Simulation summary

r2SCAN+rVV10 gives Cr3Si-type Nb3Al a mean atomic volume of 17.3 A^3/atom.